Simulation summary

## MgLa2SiO6 [I4/m], (100) face, t_film = 10.7 Å
PBEsol+D3(BJ) results
VBM depth below vacuum: 5.99 eV

## TiMoSn [I4/mmm]
r²SCAN+D3(BJ) results
remark: doubtful: it includes the strain energy of another functional's geometry
heat of formation: -0.18 eV atom⁻¹

## NbRhAl2 [Cmmm]
MS-PBEl results
mean density of states in a window of roughly ±0.4 eV centred on EF: 0.362 states/eV per atom

## Rh2NiAl [P4/mmm], silicon dopant on an aluminum site (Si_Al), sublattice concentration 1/8
PBEsol results
remark: doubtful: the average over energy may be far from the value at the Fermi level itself, and can even change the other way
mean density of states in a window of roughly ±0.4 eV centred on EF: 0.993 states/eV per atom

## Cs2ZrO3 [Cmcm], neutral missing zirconium atom (V_Zr), calculated in a cell of 36 atoms
vdW-DF2 results
net magnetic moment of the simulation cell (spin only): 4 μ_B
largest single-site spin moment (m_max): 0.826 μ_B

## NaAlSe2 [C2/m], (001) face, t_film = 5.6 Å
r2SCAN results
VBM depth below vacuum: 6.40 eV

## ZnAl2Se3Te [P1], Cu substituting for Zn, 1 in 5
r2SCAN results
net magnetic moment of the simulation cell (spin only): 1 μ_B
largest single-site spin moment (m_max): 0.266 μ_B

## MgZn5O6 [P2], neutral missing zinc atom (V_Zn) (site 3 of 3), calculated in a cell of 24 atoms
mBJ results
net magnetic moment of the simulation cell (spin only): 2 μ_B
largest single-site spin moment (m_max): 0.508 μ_B